Calculations on the N_O–Al_Zr center in baddeleyite (zirconia) (charge +1, spin 1/2, on the O site with 3 Zr at a mean 2.09 Å, about C1 symmetry, nucleus: O with 3 Zr at 2.03 to 2.19 Å, 2.84 Å from the atom with the most spin) with PBEsol on HSE06 geometries (remark: this charge is never the stable one) yield a ¹⁷O A_iso of -5.84 MHz, an anisotropic part b of the ¹⁷O hyperfine interaction (A∥ = a_iso + 2b) of -3.89 MHz, a ¹⁷O nuclear quadrupole coupling e²Qq/h of 0.55 MHz and a Voronoi atomic spin population ρ of 0.024 electrons. Calculations on Hf on Si's site next to interstitial Na in alpha-quartz SiO2 in P3221 (charge 0, spin 1/2, about C1 symmetry, nucleus: O with 2 Si at 1.61 Å, 3.35 Å from the atom with the most spin) with DD-PBE0 on HSE06 geometries (remark: this charge is never the stable one) yield a ¹⁷O A_iso of -26.4 MHz, an anisotropic part b of the ¹⁷O hyperfine interaction (A∥ = a_iso + 2b) of -1.50 MHz, a ¹⁷O nuclear quadrupole coupling e²Qq/h of -5.65 MHz and a Voronoi atomic spin population ρ of 0.045 electrons. With PBEsol on HSE06 geometries, we obtain for P on Si's site in ZrSiO4 in I41/amd (charge -2, spin 1/2, about C1 symmetry, nucleus: O with 1 Si at 1.66 Å and 2 Zr at 2.08 to 2.31 Å, 2.87 Å from the atom with the most spin) (remark: this charge is never the stable one) a ¹⁷O A_iso of -14.5 MHz, an anisotropic part b of the ¹⁷O hyperfine interaction (A∥ = a_iso + 2b) of -1.54 MHz and a Voronoi atomic spin population ρ of 0.015 electrons. With r2SCAN on HSE06 geometries, we obtain for the Oᵢ–Sn_Hf center in monoclinic hafnium oxide in #14 (charge -1, spin 1/2, about C1 symmetry, nucleus: O with 3 Hf at 2.04 to 2.10 Å, 4.45 Å from the atom with the most spin) (remark: this charge is never the stable one; in a test radical the isotropic part was over 25% off the all-electron value) a ¹⁷O A_iso of -6.37 MHz and an anisotropic part b of the ¹⁷O hyperfine interaction (A∥ = a_iso + 2b) of -3.68 MHz. Calculations on the Cuᵢ–C_O center in alpha-alumina in #167 (charge +1, spin 1, about C1 symmetry, nucleus: O with 4 Al at 1.84 to 2.03 Å, 2.58 Å from the atom with the most spin) with r2SCAN on HSE06 geometries (remark: in a test radical the isotropic part was over 25% off the all-electron value) yield a ¹⁷O A_iso of -17.4 MHz and an anisotropic part b of the ¹⁷O hyperfine interaction (A∥ = a_iso + 2b) of -4.60 MHz. With PBEsol on HSE06 geometries, we obtain for the Zn_Ga–Zn_Ga center in beta-gallium oxide (charge -1, spin 1/2, on the Ga site with 4 O at a mean 1.84 Å and the Ga site with 4 O at a mean 1.84 Å, about Cs symmetry, nucleus: O with 1 Ga at 1.97 Å and 2 Zn at 1.99 Å, with the most spin) a ¹⁷O A_iso of -32.5 MHz, an anisotropic part b of the ¹⁷O hyperfine interaction (A∥ = a_iso + 2b) of -91.5 MHz, a ¹⁷O nuclear quadrupole coupling e²Qq/h of -7.13 MHz and a Voronoi atomic spin population ρ of 0.604 electrons. With HSE06, we obtain for the Sc_Mg–B_Mg center in MgO (magnesium oxide) (charge +1, spin 1/2, about Cs symmetry, nucleus: O with 6 Mg at 2.09 to 2.12 Å, 2.99 Å from the atom with the most spin) a ¹⁷O A_iso of -7.12 MHz, an anisotropic part b of the ¹⁷O hyperfine interaction (A∥ = a_iso + 2b) of -0.36 MHz, a ¹⁷O nuclear quadrupole coupling e²Qq/h of 0.47 MHz, an EFG asymmetry parameter η of 0.04, a Voronoi atomic spin population ρ of 0.002 electrons and a s contribution to the site's PAW-sphere spin magnetisation of 0.001 electrons. Calculations on an Au_Hf center in HfZrO₄ (HZO) in #7 (polar orthorhombic phase, Hf and Zr in alternate (001) planes, charge -2, spin 1/2, about C1 symmetry, nucleus: O with 1 Hf at 2.01 Å, 1 Zr at 2.10 Å and 1 Au at 2.16 Å, 2.16 Å from the atom with the most spin) with HSE06 yield a ¹⁷O A_iso of -71.2 MHz, an anisotropic part b of the ¹⁷O hyperfine interaction (A∥ = a_iso + 2b) of -18.7 MHz, a ¹⁷O nuclear quadrupole coupling e²Qq/h of -4.12 MHz, an EFG asymmetry parameter η of 0.66, a Voronoi atomic spin population ρ of 0.115 electrons and a s contribution to the site's PAW-sphere spin magnetisation of 0.009 electrons.